r²SCAN+SOC gives RbSn2BrCl4 (I4/mcm, #140) a SOC-induced valence-band spin splitting of 0.00 meV, a linear-in-k valence-band spin-splitting parameter of 0.00 eV Å, a magnitude of the conduction-band spin splitting of 0.00 meV and a spin-splitting coefficient α for conduction electrons of 0.00 eV Å.
r²SCAN+SOC predicts that Rb3PtH5 (P4/mbm, #127) has a SOC-induced valence-band spin splitting of 0.00 meV, a linear-in-k valence-band spin-splitting parameter of 0.00 eV Å, a magnitude of the conduction-band spin splitting of 0.00 meV and a spin-splitting coefficient α for conduction electrons of 0.00 eV Å.